DFT results

HSE06 ΔSCF predicts that an O atom (bonded to 2 Hf at 1.91 to 1.98 Å with an angle of 119°; 2.3 Å from the defect's centre; 0.2 Å into the amorphous SiO2 from the interface) at interstitial H (charge -1; 2.5 Å into the amorphous SiO2 from the interface) in a stack of amorphous SiO₂ capped with amorphous Hf₀.₅Zr₀.₅O₂ (remark: atoms' shifts narrowly missed their lab check; one small model of the interface; includes this model's interface dipole) has an O 1s core-level shift with respect to the mean binding energy in the interior of a-Hf₀.₅Zr₀.₅O₂ without the defect of -1.14 eV.

r2SCAN+rVV10 predicts that a free-standing (100) film of 6 cation layers cut from polar orthorhombic (Pca21) HfO2 (polar axis c, with 2 HF taken up on each face per 25 Å² cell) (remark: not checked against measurements; the bare film is only metastable; sensitive to the arrangement of H) has a change in ionization potential relative to the bare film (from the bulk VBM, averaged over both surfaces) of -0.45 eV.

B3LYP-D4/C-PCM predicts that the third transition state in the aqueous cleavage of the Si-Si bond of Si(SiH3)(OH)2-SiH3 (a cluster model of silicon) by F⁻ (1 further explicit water, etchant at 1 mol/L, associative path; at this point: H transfer) has a Si–Si_LG distance (LG: leaving group) of 4.176 angstrom and an imaginary-mode frequency νi (magnitude) of 1087 1/cm.

HSE06 gives Li on Al's site in wurtzite AlN (P63mc) (net spin 2 μB at charge 0 and 1 μB at charge -1) (remark: such values missed their lab check) a ΔE_rel at q = 0, initial geometry q = -1 of 0.66 eV, a Huang–Rhys factor on the q = 0 potential energy surface, starting from the q = -1 structure of 10, an effective vibrational energy ħΩ of the charge 0 state along the 0/-1 configuration coordinate of 55 meV, a ΔE_rel at q = -1, initial geometry q = 0 of 0.73 eV, a Huang–Rhys factor on the q = -1 potential energy surface, starting from the q = 0 structure of 10 and an effective vibrational energy ħΩ of the charge -1 state along the 0/-1 configuration coordinate of 62 meV.